Calculated properties

compound & space group & case & theory & remark & result \\
\hline
LiAuSb & P4/nmm & - & PBEsol & - & density of states within about 0.2 eV of the Fermi level 0.474 states/eV per atom \\
InGaAlP$_3$ & No. 156 & uniaxial strain ∥ [1$\bar{1}$00]: -2.25%, transverse dimensions constant & PBE & - & computed band gap 1.00 eV \\
NbSiC2 & P63mc & - & PBE & - & lattice constant a 3.223 Å; lattice constant c 11.05 Å; density 4.845 g/cm³; mean distance to the nearest neighbour 1.966 Å; shortest distance from Nb to its first shell of neighbours 2.051 Å; longest distance from Nb to its first shell of neighbours 2.203 Å \\
HfNb$_2$CN$_2$ & No. 164 & - & PBEsol & - & energy of formation -1.30 eV/atom \\
CoFePt$_2$Ni$_4$ & No. 47 & biaxial ε$_∥$ = +1.6%, (001) plane & SCAN & - & density of states within about 0.2 eV of the Fermi level 0.639 states/eV per atom; spin polarisation near the Fermi level -52.83 %; largest spin moment on one atom 3.256 μB \\
BiSb$_3$Se$_6$ & No. 160 & - & revPBE+D3 & - & energy of formation -0.32 eV/atom \\
YSiGeNbSe$_8$ & No. 119 & - & MACE-MPA-0 (machine-learned potential) & without LO-TO splitting & top optical phonon 390 cm-1 \\
Zr4HfC2N3 & I4/mmm & - & SevenNet-0 (machine-learned potential) & - & bulk modulus 242 GPa \\